Crystal & System & Method & Remark & ¹⁷⁷Hf Fermi contact hyperfine interaction [MHz] & Axial part (A∥ − A$_{iso}$)/2 of the ¹⁷⁷Hf hyperfine tensor [MHz] \\
\hline
monoclinic hafnium oxide & F$_{O}$-Nb$_{Hf}$ complex, charge -1, spin 1/2, on the O site with 3 Hf at a mean 2.08 Å, about C1 symmetry, nucleus: Hf with 7 O at 2.05 to 2.26 Å, 5.69 Å from the atom with the most spin & r2SCAN on HSE06 geometries & hardly checked against measurements for such a metal; this charge is never the stable one; the isotropic part lacks core polarization & -4.73 & 0.18 \\